normal Si–Si bond in the vicinity of the Si(001)-SiO₂ interface (model no. 2), 1.9 Å into the Si from interface 1, total charge 0, reaction: Si-Si + NH3 → Si-NH2 + H-Si / r2SCAN (remark: one path at one site in one model; an end point may not be fully relaxed; the path dips below its start; not checked against measurements) / initial-state energy, E_IS, with the lone neutral site and NH₃ in the gas phase as the energy zero: 0.07 eV